La3Mo2O10 (P1); r²SCAN+U (remark: without scattering by spins); κL along a at room temperature (BTE, r2SCAN+U): 2.60 W/m-K; lattice contribution to the thermal conductivity along b at room temperature (Peierls–Boltzmann equation, r2SCAN with a Hubbard U correction): 2.25 W/m-K; c-axis lattice thermal conductivity at room temperature from the Boltzmann transport equation with r2SCAN+U: 2.16 W/m-K; phonon thermal conductivity κph in the direction where it is highest, from the Boltzmann equation with r2SCAN+U at room temperature: 2.65 W/m-K; r2SCAN+U BTE mean phonon thermal conductivity at room temperature neglecting phonon-isotope scattering: 2.28 W/m-K
Cu₂Ti₃O₈ (C2/m, #12); r²SCAN+U (remark: without scattering by spins); κL along a at room temperature (BTE, r2SCAN+U): 3.06 W/m-K; lattice contribution to the thermal conductivity along b at room temperature (Peierls–Boltzmann equation, r2SCAN with a Hubbard U correction): 4.35 W/m-K; c-axis lattice thermal conductivity at room temperature from the Boltzmann transport equation with r2SCAN+U: 3.79 W/m-K; phonon thermal conductivity κph in the direction where it is highest, from the Boltzmann equation with r2SCAN+U at room temperature: 4.35 W/m-K; r2SCAN+U BTE mean phonon thermal conductivity at room temperature neglecting phonon-isotope scattering: 3.78 W/m-K
Zn₂Ni₃O₈ (C2/m, #12); r²SCAN+U; κL along a at room temperature (BTE, r2SCAN+U): 13.29 W/m-K; lattice contribution to the thermal conductivity along b at room temperature (Peierls–Boltzmann equation, r2SCAN with a Hubbard U correction): 17.44 W/m-K; c-axis lattice thermal conductivity at room temperature from the Boltzmann transport equation with r2SCAN+U: 22.23 W/m-K; phonon thermal conductivity κph in the direction where it is highest, from the Boltzmann equation with r2SCAN+U at room temperature: 22.23 W/m-K; phonon mean free path at 50% cumulative lattice thermal conductivity at room temperature (BTE, r2SCAN+U): 94.6 nm; r2SCAN+U BTE mean phonon thermal conductivity at room temperature neglecting phonon-isotope scattering: 17.85 W/m-K
La2Ni2O5 (C2/c); r²SCAN+U (remark: without scattering by spins); κL along a at room temperature (BTE, r2SCAN+U): 3.36 W/m-K; lattice contribution to the thermal conductivity along b at room temperature (Peierls–Boltzmann equation, r2SCAN with a Hubbard U correction): 2.44 W/m-K; c-axis lattice thermal conductivity at room temperature from the Boltzmann transport equation with r2SCAN+U: 2.99 W/m-K; phonon thermal conductivity κph in the direction where it is highest, from the Boltzmann equation with r2SCAN+U at room temperature: 3.39 W/m-K; r2SCAN+U BTE mean phonon thermal conductivity at room temperature neglecting phonon-isotope scattering: 2.94 W/m-K
Mg₄MnO₅ (I4/m, #87); r²SCAN+U (remark: without scattering by spins); κL along a at room temperature (BTE, r2SCAN+U): 19.48 W/m-K; lattice contribution to the thermal conductivity along b at room temperature (Peierls–Boltzmann equation, r2SCAN with a Hubbard U correction): 19.48 W/m-K; c-axis lattice thermal conductivity at room temperature from the Boltzmann transport equation with r2SCAN+U: 18.78 W/m-K; phonon thermal conductivity κph in the direction where it is highest, from the Boltzmann equation with r2SCAN+U at room temperature: 19.48 W/m-K; r2SCAN+U BTE mean phonon thermal conductivity at room temperature neglecting phonon-isotope scattering: 19.75 W/m-K
Sr₃LaAgMn₂O₉ (P3, #143); r²SCAN+U (remark: without scattering by spins); κL along a at room temperature (BTE, r2SCAN+U): 1.70 W/m-K; lattice contribution to the thermal conductivity along b at room temperature (Peierls–Boltzmann equation, r2SCAN with a Hubbard U correction): 1.70 W/m-K; c-axis lattice thermal conductivity at room temperature from the Boltzmann transport equation with r2SCAN+U: 2.46 W/m-K; phonon thermal conductivity κph in the direction where it is highest, from the Boltzmann equation with r2SCAN+U at room temperature: 2.46 W/m-K; r2SCAN+U BTE mean phonon thermal conductivity at room temperature neglecting phonon-isotope scattering: 1.96 W/m-K
GeVO₄ (I4₁md, #109); r²SCAN+U (remark: without scattering by spins); κL along a at room temperature (BTE, r2SCAN+U): 17.19 W/m-K; lattice contribution to the thermal conductivity along b at room temperature (Peierls–Boltzmann equation, r2SCAN with a Hubbard U correction): 17.19 W/m-K; c-axis lattice thermal conductivity at room temperature from the Boltzmann transport equation with r2SCAN+U: 22.06 W/m-K; phonon thermal conductivity κph in the direction where it is highest, from the Boltzmann equation with r2SCAN+U at room temperature: 22.06 W/m-K; r2SCAN+U BTE mean phonon thermal conductivity at room temperature neglecting phonon-isotope scattering: 19.06 W/m-K
MoO(PO₄) (Cc, #9); r²SCAN+U (remark: without scattering by spins); κL along a at room temperature (BTE, r2SCAN+U): 6.99 W/m-K; lattice contribution to the thermal conductivity along b at room temperature (Peierls–Boltzmann equation, r2SCAN with a Hubbard U correction): 3.30 W/m-K; c-axis lattice thermal conductivity at room temperature from the Boltzmann transport equation with r2SCAN+U: 6.11 W/m-K; phonon thermal conductivity κph in the direction where it is highest, from the Boltzmann equation with r2SCAN+U at room temperature: 7.27 W/m-K; r2SCAN+U BTE mean phonon thermal conductivity at room temperature neglecting phonon-isotope scattering: 5.15 W/m-K
Li4Fe2Cr3V3O16 (Cm); r²SCAN+U (remark: without scattering by spins); κL along a at room temperature (BTE, r2SCAN+U): 3.93 W/m-K; lattice contribution to the thermal conductivity along b at room temperature (Peierls–Boltzmann equation, r2SCAN with a Hubbard U correction): 3.90 W/m-K; c-axis lattice thermal conductivity at room temperature from the Boltzmann transport equation with r2SCAN+U: 2.61 W/m-K; phonon thermal conductivity κph in the direction where it is highest, from the Boltzmann equation with r2SCAN+U at room temperature: 3.94 W/m-K; r2SCAN+U BTE mean phonon thermal conductivity at room temperature neglecting phonon-isotope scattering: 3.49 W/m-K
MgVSiO₄ (Imma, #74); r²SCAN+U (remark: without scattering by spins); κL along a at room temperature (BTE, r2SCAN+U): 22.89 W/m-K; lattice contribution to the thermal conductivity along b at room temperature (Peierls–Boltzmann equation, r2SCAN with a Hubbard U correction): 19.06 W/m-K; c-axis lattice thermal conductivity at room temperature from the Boltzmann transport equation with r2SCAN+U: 16.53 W/m-K; phonon thermal conductivity κph in the direction where it is highest, from the Boltzmann equation with r2SCAN+U at room temperature: 22.89 W/m-K; r2SCAN+U BTE mean phonon thermal conductivity at room temperature neglecting phonon-isotope scattering: 19.70 W/m-K
KFePtO₄ (P-1, #2); r²SCAN+U (remark: without scattering by spins); κL along a at room temperature (BTE, r2SCAN+U): 9.79 W/m-K; lattice contribution to the thermal conductivity along b at room temperature (Peierls–Boltzmann equation, r2SCAN with a Hubbard U correction): 7.57 W/m-K; c-axis lattice thermal conductivity at room temperature from the Boltzmann transport equation with r2SCAN+U: 2.82 W/m-K; phonon thermal conductivity κph in the direction where it is highest, from the Boltzmann equation with r2SCAN+U at room temperature: 9.81 W/m-K; r2SCAN+U BTE mean phonon thermal conductivity at room temperature neglecting phonon-isotope scattering: 6.60 W/m-K
PbCoSiO₄ (P2₁, #4); r²SCAN+U (remark: without scattering by spins); κL along a at room temperature (BTE, r2SCAN+U): 1.03 W/m-K; lattice contribution to the thermal conductivity along b at room temperature (Peierls–Boltzmann equation, r2SCAN with a Hubbard U correction): 1.10 W/m-K; c-axis lattice thermal conductivity at room temperature from the Boltzmann transport equation with r2SCAN+U: 1.06 W/m-K; phonon thermal conductivity κph in the direction where it is highest, from the Boltzmann equation with r2SCAN+U at room temperature: 1.20 W/m-K; r2SCAN+U BTE mean phonon thermal conductivity at room temperature neglecting phonon-isotope scattering: 1.06 W/m-K
MgNi₂O₃ (Immm, #71); r²SCAN+U (remark: without scattering by spins); κL along a at room temperature (BTE, r2SCAN+U): 38.09 W/m-K; lattice contribution to the thermal conductivity along b at room temperature (Peierls–Boltzmann equation, r2SCAN with a Hubbard U correction): 35.08 W/m-K; c-axis lattice thermal conductivity at room temperature from the Boltzmann transport equation with r2SCAN+U: 32.53 W/m-K; phonon thermal conductivity κph in the direction where it is highest, from the Boltzmann equation with r2SCAN+U at room temperature: 38.09 W/m-K; r2SCAN+U BTE mean phonon thermal conductivity at room temperature neglecting phonon-isotope scattering: 36.38 W/m-K
MgRh₂TiO₆ (Pc, #7); r²SCAN+U; κL along a at room temperature (BTE, r2SCAN+U): 12.11 W/m-K; lattice contribution to the thermal conductivity along b at room temperature (Peierls–Boltzmann equation, r2SCAN with a Hubbard U correction): 13.15 W/m-K; c-axis lattice thermal conductivity at room temperature from the Boltzmann transport equation with r2SCAN+U: 10.60 W/m-K; phonon thermal conductivity κph in the direction where it is highest, from the Boltzmann equation with r2SCAN+U at room temperature: 13.15 W/m-K; phonon mean free path at 50% cumulative lattice thermal conductivity at room temperature (BTE, r2SCAN+U): 47.2 nm; r2SCAN+U BTE mean phonon thermal conductivity at room temperature neglecting phonon-isotope scattering: 12.01 W/m-K
SrCu10O6 (C222); r²SCAN+U; κL along a at room temperature (BTE, r2SCAN+U): 1.68 W/m-K; lattice contribution to the thermal conductivity along b at room temperature (Peierls–Boltzmann equation, r2SCAN with a Hubbard U correction): 1.87 W/m-K; c-axis lattice thermal conductivity at room temperature from the Boltzmann transport equation with r2SCAN+U: 1.00 W/m-K; phonon thermal conductivity κph in the direction where it is highest, from the Boltzmann equation with r2SCAN+U at room temperature: 1.87 W/m-K; phonon mean free path at 50% cumulative lattice thermal conductivity at room temperature (BTE, r2SCAN+U): 3.7 nm; r2SCAN+U BTE mean phonon thermal conductivity at room temperature neglecting phonon-isotope scattering: 1.52 W/m-K
NaPb₂Mn₂V₃O₁₂ (I-42d, #122); r²SCAN+U (remark: without scattering by spins); κL along a at room temperature (BTE, r2SCAN+U): 1.06 W/m-K; lattice contribution to the thermal conductivity along b at room temperature (Peierls–Boltzmann equation, r2SCAN with a Hubbard U correction): 1.06 W/m-K; c-axis lattice thermal conductivity at room temperature from the Boltzmann transport equation with r2SCAN+U: 1.05 W/m-K; phonon thermal conductivity κph in the direction where it is highest, from the Boltzmann equation with r2SCAN+U at room temperature: 1.06 W/m-K; r2SCAN+U BTE mean phonon thermal conductivity at room temperature neglecting phonon-isotope scattering: 1.05 W/m-K
Lu₃BiMo₂O₁₂ (P-1, #2); r²SCAN+U; κL along a at room temperature (BTE, r2SCAN+U): 2.56 W/m-K; lattice contribution to the thermal conductivity along b at room temperature (Peierls–Boltzmann equation, r2SCAN with a Hubbard U correction): 3.43 W/m-K; c-axis lattice thermal conductivity at room temperature from the Boltzmann transport equation with r2SCAN+U: 1.67 W/m-K; phonon thermal conductivity κph in the direction where it is highest, from the Boltzmann equation with r2SCAN+U at room temperature: 3.44 W/m-K; phonon mean free path at 50% cumulative lattice thermal conductivity at room temperature (BTE, r2SCAN+U): 8.0 nm; r2SCAN+U BTE mean phonon thermal conductivity at room temperature neglecting phonon-isotope scattering: 2.53 W/m-K
Bi2Fe4O9 (Pbam); r²SCAN+U (remark: without scattering by spins); κL along a at room temperature (BTE, r2SCAN+U): 3.14 W/m-K; lattice contribution to the thermal conductivity along b at room temperature (Peierls–Boltzmann equation, r2SCAN with a Hubbard U correction): 3.80 W/m-K; c-axis lattice thermal conductivity at room temperature from the Boltzmann transport equation with r2SCAN+U: 4.21 W/m-K; phonon thermal conductivity κph in the direction where it is highest, from the Boltzmann equation with r2SCAN+U at room temperature: 4.21 W/m-K; r2SCAN+U BTE mean phonon thermal conductivity at room temperature neglecting phonon-isotope scattering: 3.74 W/m-K
KCuO2 (Immm); r²SCAN+U; κL along a at room temperature (BTE, r2SCAN+U): 2.10 W/m-K; lattice contribution to the thermal conductivity along b at room temperature (Peierls–Boltzmann equation, r2SCAN with a Hubbard U correction): 3.21 W/m-K; c-axis lattice thermal conductivity at room temperature from the Boltzmann transport equation with r2SCAN+U: 12.48 W/m-K; phonon thermal conductivity κph in the direction where it is highest, from the Boltzmann equation with r2SCAN+U at room temperature: 12.48 W/m-K; phonon mean free path at 50% cumulative lattice thermal conductivity at room temperature (BTE, r2SCAN+U): 7.5 nm; r2SCAN+U BTE mean phonon thermal conductivity at room temperature neglecting phonon-isotope scattering: 6.00 W/m-K
Pt2TiO6 (Pnnm); r²SCAN+U; κL along a at room temperature (BTE, r2SCAN+U): 13.60 W/m-K; lattice contribution to the thermal conductivity along b at room temperature (Peierls–Boltzmann equation, r2SCAN with a Hubbard U correction): 16.95 W/m-K; c-axis lattice thermal conductivity at room temperature from the Boltzmann transport equation with r2SCAN+U: 41.09 W/m-K; phonon thermal conductivity κph in the direction where it is highest, from the Boltzmann equation with r2SCAN+U at room temperature: 41.09 W/m-K; phonon mean free path at 50% cumulative lattice thermal conductivity at room temperature (BTE, r2SCAN+U): 70.0 nm; r2SCAN+U BTE mean phonon thermal conductivity at room temperature neglecting phonon-isotope scattering: 24.05 W/m-K
Ba₃Y₂Cu₂PtO₁₀ (C2/m, #12); r²SCAN+U (remark: without scattering by spins); κL along a at room temperature (BTE, r2SCAN+U): 3.51 W/m-K; lattice contribution to the thermal conductivity along b at room temperature (Peierls–Boltzmann equation, r2SCAN with a Hubbard U correction): 3.99 W/m-K; c-axis lattice thermal conductivity at room temperature from the Boltzmann transport equation with r2SCAN+U: 3.80 W/m-K; phonon thermal conductivity κph in the direction where it is highest, from the Boltzmann equation with r2SCAN+U at room temperature: 4.17 W/m-K; r2SCAN+U BTE mean phonon thermal conductivity at room temperature neglecting phonon-isotope scattering: 3.66 W/m-K
BaZnMoF7 (P21/c); r²SCAN+U (remark: without scattering by spins); κL along a at room temperature (BTE, r2SCAN+U): 1.32 W/m-K; lattice contribution to the thermal conductivity along b at room temperature (Peierls–Boltzmann equation, r2SCAN with a Hubbard U correction): 1.40 W/m-K; c-axis lattice thermal conductivity at room temperature from the Boltzmann transport equation with r2SCAN+U: 1.55 W/m-K; phonon thermal conductivity κph in the direction where it is highest, from the Boltzmann equation with r2SCAN+U at room temperature: 1.56 W/m-K; r2SCAN+U BTE mean phonon thermal conductivity at room temperature neglecting phonon-isotope scattering: 1.43 W/m-K
BaCu₃O₄ (Cmmm, #65); r²SCAN+U (remark: without scattering by spins); κL along a at room temperature (BTE, r2SCAN+U): 7.08 W/m-K; lattice contribution to the thermal conductivity along b at room temperature (Peierls–Boltzmann equation, r2SCAN with a Hubbard U correction): 6.74 W/m-K; c-axis lattice thermal conductivity at room temperature from the Boltzmann transport equation with r2SCAN+U: 2.83 W/m-K; phonon thermal conductivity κph in the direction where it is highest, from the Boltzmann equation with r2SCAN+U at room temperature: 7.08 W/m-K; r2SCAN+U BTE mean phonon thermal conductivity at room temperature neglecting phonon-isotope scattering: 5.58 W/m-K
MgNiO₂ (Imma, #74); r²SCAN+U (remark: without scattering by spins); κL along a at room temperature (BTE, r2SCAN+U): 38.82 W/m-K; lattice contribution to the thermal conductivity along b at room temperature (Peierls–Boltzmann equation, r2SCAN with a Hubbard U correction): 38.36 W/m-K; c-axis lattice thermal conductivity at room temperature from the Boltzmann transport equation with r2SCAN+U: 36.20 W/m-K; phonon thermal conductivity κph in the direction where it is highest, from the Boltzmann equation with r2SCAN+U at room temperature: 38.82 W/m-K; r2SCAN+U BTE mean phonon thermal conductivity at room temperature neglecting phonon-isotope scattering: 38.74 W/m-K